Formula & Case & Functional & Remark & Result \\
\hline
bare W(110) & reaction Hf(MeCp)2Me(OMe) → C14H19HfO* + H* (by C-H scission; Hf(MeCp)2Me(OMe) = methoxo(methyl)bis(methylcyclopentadienyl)hafnium) at a full inhibitor layer of trimethoxy(propyl)silane (bound by Si(nPr)(OMe)3 → SiC5H13O2* + CH2O* + ½ H2; 2.0 per nm²), 1.48 nm² cell, gas at 10 Pa & transition-state theory on optB88-vdW//r²SCAN+rVV10 & not checked against measurements; a product has no bond to the surface, and might desorb; assumes that the H is carried off; the reference layer relaxed to a lower form; with estimated vibrations & log10 of the site-normalised net rate (s⁻¹) at 150 °C, parallel reactions not considered -11.3; log10 of the site-normalised net rate (s⁻¹) at 250 °C, parallel reactions not considered -9.4; log10 of the site-normalised net rate (s⁻¹) at 350 °C, parallel reactions not considered -8.6 \\
amorphous SiO2 with 4.1 OH per 100 Å² of surface & reaction WCl5 → WCl4* + Cl*, supercell area 1.45 nm², p_gas = 10 Pa & transition-state theory on optB88-vdW//r²SCAN+rVV10 & r2SCAN+rVV10 missed its lab check on sticking probabilities; one patch of a glass that a learned potential made; the slab has a lower form; with estimated vibrations & log10 of the site-normalised net rate (s⁻¹) at 150 °C, parallel reactions not considered -21.8; log10 of the site-normalised net rate (s⁻¹) at 250 °C, parallel reactions not considered -17.7; log10 of the site-normalised net rate (s⁻¹) at 350 °C, parallel reactions not considered -14.9; log10 of the site-normalised net rate (s⁻¹) at 450 °C, parallel reactions not considered -12.9 \\
amorphous Al2O3 with 7.2 OH per 100 Å² of surface & reaction O-[C3H9Si]* + HfCl4 → O-HfCl3* + [C3H9Si]Cl at a full inhibitor layer of (dimethylamino)trimethylsilane (bound by SiMe3(NMe2) + H* → SiC3H9* + C2H7N; 2.7 per nm²), supercell area 1.11 nm², p_gas = 10 Pa & transition-state theory on ωB97M-V//r²SCAN+rVV10 & not checked against measurements; one patch of a glass that a learned potential made; the slab has a lower form; with estimated vibrations & log10 of the site-normalised net rate (s⁻¹) at 150 °C, parallel reactions not considered -4.7; log10 of the site-normalised net rate (s⁻¹) at 250 °C, parallel reactions not considered -4.1; log10 of the site-normalised net rate (s⁻¹) at 350 °C, parallel reactions not considered -3.7 \\
amorphous TiO2 with 4.1 OH per 100 Å² of surface & reaction C4H10O3P* + H2 → BuPO3H2 + H* at a full inhibitor layer of butylphosphonic acid (bound by BuPO3H2 + OH* → PC4H10O3* + H2O; 3.4 per nm²), supercell area 1.46 nm², p_gas = 10 Pa & transition-state theory on optB88-vdW//r²SCAN+rVV10 & r2SCAN+rVV10 missed its lab check on layers' densities and losses; a lower path may exist; no saddle was found; one patch of a glass that a learned potential made; the loss may only thin the layer & log10 of the site-normalised net rate (s⁻¹) at 150 °C, parallel reactions not considered -32.0; log10 of the site-normalised net rate (s⁻¹) at 250 °C, parallel reactions not considered -23.8; log10 of the site-normalised net rate (s⁻¹) at 350 °C, parallel reactions not considered -18.4; log10 of the site-normalised net rate (s⁻¹) at 450 °C, parallel reactions not considered -14.4 \\